Calculated properties

HSE06 on r2SCAN geometries gives an O atom (bonded to 1 In and 3 Zn; 3.23 Å from the defect) at an O vacancy holding one H (charge -1; as H on metal; the missing O was bonded to 3 In and 1 Zn; nearest metals In at 1.7 Å, In at 2.3 Å, In at 2.5 Å, In at 2.5 Å and Zn at 3.5 Å) in amorphous oxide of In and Zn in the atomic ratio 1:1 (remark: such values missed their lab check; a learned potential made the glass; it may ionize in a larger cell; metals trap two of the electrons, and in HSE06 such forms are almost never as stable as charge +1) a ¹⁷O QCC (C_Q) of 3.30 MHz.
PBE0-D3(BJ) predicts that the gas-phase reaction Ge(iPr-amd)2 + H2O → Ge(OH)(iPr-amd) + HiPr-amd (iPr-amd: N,N'-diisopropylacetamidinato) has a modulus of the imaginary harmonic frequency of the transition structure of 656 1/cm, a d_TS(O-H), breaking bond of 1.165 Å, a d_TS(Ge-N), breaking bond of 2.964 Å, a TS N-H bond distance (bond being made) of 1.313 Å and a TS Ge-O bond distance (bond being made) of 2.230 Å.